Simulation summary

Q: What does DFT (LDA) give for rhombohedral Sb2Te3 in R-3m?
A: The lowest optical phonon at the zone centre (negative if imaginary) is 57.82 cm⁻¹.